Computed values

According to r²SCAN, of the electrons alone, at long wavelengths, MgAl2SiN4 in P21 has an optical birefringence of 0.039 and a RI of 2.041.

According to r²SCAN, of the electrons alone, at long wavelengths, InAlSb2 in I-42d has an optical birefringence of 0.037 and a RI of 3.467.